Computed values

With r2SCAN, we obtain for Cu3AuIn8 (P422) a bulk elastic modulus of 75 GPa.
With r2SCAN+D3(BJ)-ATM, we obtain for phosphorus on the oxygen site (site 4 of 6) in aluminum niobate (P2) (on 1 of 24 sublattice sites) (remark: doubtful: it includes the strain energy of another functional's geometry) a substitutional energy of 6.28 eV.
Calculations on neutral interstitial tin in SnGe (P3m1) (supercell size: 36 atoms) with r2SCAN (remark: doubtful: the cell, or its vacuum, may be too small for this result) yield a N(E) within ~0.4 eV of EF of 0.239 states/eV per atom.
Experimentally, Se (P3121) has a mean surface energy of 0.291 J/m² (sessile drop). With PBEsol+D3(BJ), we obtain for a selenium(010) slab (Cmcm) (thickness t = 7.8 Å) (remark: doubtful: it includes the strain energy of another functional's geometry) a surface energy per unit area of 0.84 J m⁻².
Calculations on vanadium on the copper site in stannite copper cadmium tin selenide (on 1 of 8 sublattice sites) with PET-OMat-S+D3(BJ) (machine-learned potential) yield a substitutional energy of 0.73 eV.
With HSE06+D3(BJ), we obtain for 1T-NbTe2 (P-3m1) a N(E) within ~0.4 eV of EF of 0.483 states/eV per atom.
With HSE06, we obtain for Cs2YbBrCl3 (Immm) an energy relative to the composition-weighted average of Cs2YbCl4 and Cs2YbBr4 in their I4/mmm forms of 18.61 meV atom⁻¹.
With HSE06, we obtain for a Mg8Bi(101) slab (I4/mmm) (thickness t = 12.1 Å) a N(E) within ~0.2 eV of EF of 0.416 states/eV per atom.